DFT results

With DFT (r2SCAN), we obtain for cotunnite-type thorium(IV) sulfide (remark: without LO-TO splitting) a highest phonon wavenumber at q = 0 (without LO–TO splitting) of 334 cm^-1.
Calculations on GeSSe (Pmm2) with r²SCAN+rVV10 (remark: without LO-TO splitting) yield a highest phonon wavenumber at q = 0 (without LO–TO splitting) of 416 cm^-1.
With DFT (r2SCAN), we obtain for YTOS (I4/mmm) (remark: without LO-TO splitting) a highest phonon wavenumber at q = 0 (without LO–TO splitting) of 886 cm^-1.
Calculations on AgO4Ru (I41/a) with DFT (r2SCAN) (remark: without LO-TO splitting) yield a highest phonon wavenumber at q = 0 (without LO–TO splitting) of 819 cm^-1.
With DFT (r2SCAN), we obtain for AlBa2NdO5 (P21) (remark: without LO-TO splitting) a highest phonon wavenumber at q = 0 (without LO–TO splitting) of 753 cm^-1.
Calculations on Mg4Mo2O9 (C2/c) with r²SCAN+U (remark: without LO-TO splitting) yield a highest phonon wavenumber at q = 0 (without LO–TO splitting) of 810 cm^-1.
With r²SCAN+rVV10, we obtain for Cs2GeSe3 (C2/m) (remark: without LO-TO splitting) a highest phonon wavenumber at q = 0 (without LO–TO splitting) of 314 cm^-1.
With r²SCAN+rVV10, we obtain for ordered In0.75Ga0.25Sb (I-42m) (remark: without LO-TO splitting) a highest phonon wavenumber at q = 0 (without LO–TO splitting) of 207 cm^-1.
Calculations on Bi2IO4Tm (P4/mmm) with DFT (r2SCAN) (remark: without LO-TO splitting) yield a highest phonon wavenumber at q = 0 (without LO–TO splitting) of 547 cm^-1.
Calculations on CuB2S4O16 (P-1) with DFT (r2SCAN) (remark: without LO-TO splitting) yield a highest phonon wavenumber at q = 0 (without LO–TO splitting) of 1381 cm^-1.
With DFT (r2SCAN), we obtain for γ-CuTi-type AgTi (remark: without LO-TO splitting) a highest phonon wavenumber at q = 0 (without LO–TO splitting) of 302 cm^-1.
Calculations on BaLa2NiO5 (Immm) with r²SCAN+U (remark: has imaginary modes; without LO-TO splitting) yield a highest phonon wavenumber at q = 0 (without LO–TO splitting) of 647 cm^-1.